Calculated properties

S₄V₃ in C2/m was studied in r²SCAN+U, where its net moment equals 0.00 μB per atom.
The (100) surface of BaPo in Fm-3m was studied in r2SCAN, where its ionization potential equals 4.38 eV.
Within r2SCAN, Ca2ZrTiSi2O10 in P-1 is found to have a volume of 12.1 Å³ per atom.
Within r2SCAN, a Ge₂Os(201̄) slab in C2/m is found to have a surface energy of 1.21 J/m².